formula & symmetry & case & theory & remark & result \\
\hline
Sb_Zn-doped MgZnO$_{2}$ (Pmc21) at 6.25% site fraction, 1.3×10²¹ Sb/cm³ & - & ordered alloy, charge-neutral dopants repeated periodically, cell at the pristine-host r2SCAN lattice, dopant site symmetry m (Cs), spin-orbit omitted & HSE06 on r2SCAN geometries & not checked against measurements; another form is close in energy, and other methods may prefer it & calculated average in-gap impurity band energy relative to the VBM 1.19 eV; calculated minimum energy E$_{min}$ of the impurity-derived gap states (vs. VBM) 1.08 eV; calculated maximum energy of the in-gap impurity band (IB), referenced to E$_{v}$ 1.23 eV; in-gap impurity band filling 100 %; in-gap IB weight on Sb 24 %; proportion of the impurity-induced gap states on the antimony atom's nearest neighbours 53 % \\
WC (tungsten monocarbide) & P$\bar{6}$m2 & structure type WC, [2$\bar{1}$$\bar{1}$0] tensile test at a constant 4 GPa confining pressure, otherwise relaxed, stress and strain zeroed after hydrostatic loading & r2SCAN & - & bond distance r_W–C (bond with the largest elongation, ε$_{tensile}$ = 12.5%) 2.279 Å; bond distance r_W–C (bond with the largest elongation, ε$_{tensile}$ = 15%) 2.297 Å; bond distance r_W–C (bond with the largest elongation, ε$_{tensile}$ = 17.5%) 2.317 Å; bond distance r_W–C (bond with the largest elongation, ε$_{tensile}$ = 20%) 2.338 Å; bond distance r_W–C (bond with the largest elongation, ε$_{tensile}$ = 22.5%) 2.355 Å; bond distance r_W–C (bond with the largest elongation, ε$_{tensile}$ = 25%) 2.372 Å \\
Ir(cod)(Cp)* → Ir(cyclo[CCH$_{2}$CH$_{2}$CHCHCH$_{2}$CH$_{2}$CH])(Cp)* + H* on Ir(211) & - & cod: 1,5-cyclooctadiene & rev-vdW-DF2 & the barrier may be far too high, as the path may not begin at the reactant's lowest pose & transition-state C–H bond length for the bond being broken 1.49 Å; magnitude of the TS imaginary frequency with the slab atoms held fixed 667 cm⁻¹; net Bader charge of the adsorbate at the transition state 0.03 e; ZPE difference between transition state and initial state -0.17 eV \\
gaseous Mg(OH)(Me-amd) & - & name: (N,N'-dimethylacetamidinato)(hydroxo)magnesium & G0W0@ωB97X-D3(BJ)//ωB97X-D3(BJ) & - & vertical ionization energy from occupied level 1 (counted from the HOMO, degenerate levels as one) 8.1 eV \\
rutile germanium(IV) oxide & P4$_{2}$/mnm & Au$_{Ge}$, charge -1, spin 1, about D2h symmetry, nucleus: O with 2 Ge at 1.82 to 1.84 Å and 1 Au at 2.08 Å, 2.08 Å from the atom with the most spin, mean of 4 alike & HSE06 & - & a$_{iso}$(¹⁷O) -50.0 MHz; electron–nuclear dipolar coupling constant T for ¹⁷O (A∥ = A$_{iso}$ + 2T) -13.5 MHz; quadrupolar coupling constant χ of oxygen-17 8.31 MHz; EFG asymmetry parameter η 0.43; atomic spin population (Voronoi partitioning) 0.151 electrons; site-projected net spin of s character (PAW sphere) 0.012 electrons \\
SiH$_{3}$SiH$_{2}$ adsorbed on Cl-precovered (8.7 nm⁻²) Si-terminated NiSi$_{2}$(111) & - & periodic surface cell of 1.15 square nanometres & rev-vdW-DF2 & the surface itself rearranges; the layer rearranges into a higher form than its reference, and a lower one may exist & net Bader charge of the adsorbate 0.26 e; ΔΦ$_{ads}$ -0.26 eV; highest harmonic wavenumber of the adsorbate 2195 cm⁻¹ \\
a-InGaO (In:Ga = 2:1) & - & In atom (bonded to 5 O; to 6 O without the defect; 3.01 Å from the defect) at interstitial H (charge +1; as a hydroxyl; nearest metals In at 2.3 Å, Ga at 2.4 Å, Ga at 2.7 Å, In at 3.0 Å and In at 3.2 Å) & r2SCAN & not checked against measurements; a learned potential made the glass; without the cell's charged background, about 0.2 eV higher per unit of positive charge; with the core hole its sign may differ & initial-state In 1s core-level shift (CLS) from the mean In binding energy in the defect-free film 0.60 eV; initial-state In 1s core-level binding energy shift relative to the same atom in the defect-free structure 0.16 eV \\
cubic scandium sesquioxide & - & N$_{O}$-Al$_{Sc}$ complex, charge +4, C1 symmetry, atom: the defect's Al, with 3 O, 1 N and 2 Sc as neighbours & r2SCAN & - & maximum eigenvalue of the atom's 3×3 on-site Hessian block (all other atoms frozen) 38.8 eV/Å²; on-site force constant along the intermediate principal axis (all other atoms fixed) 31.4 eV/Å²; self-force constant along the softest principal axis with the rest of the lattice frozen 19.4 eV/Å² \\
a-SiO$_{2}$-coated a-InGaZnO$_{4}$ & - & added N atom (bonded to 1 Si at 1.74 Å, 1 Ga at 1.94 Å, 1 Zn at 2.00 Å and 1 In at 2.17 Å; at the interface) at an O vacancy with added N (charge -1; at the interface) in a stack & HSE06 ΔSCF & atoms' shifts narrowly missed their lab check; one small model of the interface; includes a wider rearrangement of the stack & N 1s core level to amorphous InGaZnO$_{4}$ VBM energy separation (calibrated to one measured peak) 394.28 eV \\
amorphous form of InGaZnO$_{4}$ & - & In atom (neighbours O at 2.08, 2.12, 2.15 and 2.16 Å; nearest metal Zn at 3.12 Å; 2.91 Å from the defect) with the most spin in its sphere at an O vacancy holding one H (charge 0; as H on metal; the missing O was bonded to 3 In; nearest metals In at 2.0 Å, In at 2.2 Å, In at 2.3 Å, Zn at 3.1 Å and In at 3.1 Å) & LAK on r2SCAN geometries & not checked against measurements; a learned potential made the glass; the structure isn't a minimum in HSE06; it may ionize in a larger cell; the isotropic part lacks core polarization; this form is never the stable one in HSE06 & A$_{iso}$(¹¹⁵In) 2417 MHz; A$_{min}$(¹¹⁵In) (hyperfine principal value of smallest magnitude) 2342 MHz; ¹¹⁵In A-tensor principal value (middle by absolute value) 2345 MHz; A$_{max}$(¹¹⁵In) (hyperfine principal value of largest magnitude) 2563 MHz \\
monoclinic HfO2(010) between TiN(001) electrodes & - & N atom (bonded to 5 Ti at 2.06 to 2.15 Å; 2.5 Å from the defect's centre; 2.1 Å into the electrode from the electrode's outer plane) at Al on Ti's site (0.4 Å outside the electrode's outer plane) in a stack & r2SCAN & one small model of the interface; the stack has a lower, rebuilt form & q$_{Bader}$(N) in the ground state -1.80 e \\
amorphous In-Ga-Zn oxide (In:Ga:Zn = 2:1:3) & - & O atom (neighbours Zn at 1.98 Å (which has 4 O), In at 2.15 Å (5 O), In at 2.20 Å (5 O), In at 2.27 Å (6 O)), defect-free, quenched sample 5, 1 eV broadening, energy scale calibrated to ZnO's measured peak & r2SCAN with half a core hole & such values missed their lab check; a learned potential made the glass & O K-edge NEXAFS peak position (5th of 5) 546.9 eV \\